Calculated properties

The reaction O-H* + Si(nPr)Cl3 → O-Si(nPr)Cl2* + HCl (Si(nPr)Cl3 = trichloro(propyl)silane) on a-SiO<sub>2</sub> with a surface OH coverage of 4.1 per nm² (lateral cell area 1.45 nm², under 10 Pa of gas) was studied in transition-state theory on optB88-vdW//r2SCAN+rVV10 (remark: r2SCAN+rVV10 missed its lab check on sticking probabilities; one patch of a glass that a learned potential made; the slab has a lower form), where its log10 of the net rate per site in s⁻¹, ignoring competing reactions (150 °C) equals -7.6, its log10 of the net rate per site in s⁻¹, ignoring competing reactions (250 °C) equals -6.6, its log10 of the net rate per site in s⁻¹, ignoring competing reactions (350 °C) equals -5.9 and its log10 of the net rate per site in s⁻¹, ignoring competing reactions (450 °C) equals -5.3.